First-principles data

tetragonal HgP<sub>4</sub>Sn<sub>2</sub>Zn in No. 121, temperature: 600, bands: hse06, carriers: holes, doping: 19 by strained cells' stresses (r²SCAN+rVV10) → input longitudinal modulus for the AMSET calculation 123 GPa
orthorhombic Cd<sub>3</sub>Cu<sub>2</sub>Rb<sub>10</sub>Sb<sub>2</sub>Sn<sub>3</sub> in No. 63 by r2SCAN → volume per atom 39.4 Å³ per atom
tetragonal AlLaO in No. 129, (103) slab by r2SCAN → surface energy σ 0.50 J/m2
trigonal Br<sub>3</sub>Cd<sub>2</sub>Cl<sub>3</sub>K<sub>2</sub>Te<sub>4</sub>W<sub>2</sub> in No. 143 by r²SCAN+rVV10 → volume per atom 28.9 Å³ per atom
trigonal GeIY in No. 164 by r2SCAN → calculated E<sub>gap</sub> 0.00 eV
rhombohedral SSc<sub>7</sub>Se<sub>6</sub> in No. 148, spin-orbit: if heavy by linear response in r²SCAN → EPC constant λ 0.41
monoclinic CaHf<sub>2</sub>O<sub>5</sub> in No. 14 by an independent-particle absorption spectrum (r²SCAN, shifted to HSE06's gap) → calculated energy of the absorption threshold above the fundamental gap 0.48 eV, birefringence (λ = 589 nm) 0.024, refractive index at a wavelength of 589 nm 2.10
orthorhombic CdSnN<sub>2</sub> (cadmium tin nitride) in No. 33 by r²SCAN+rVV10 → compression modulus 136 GPa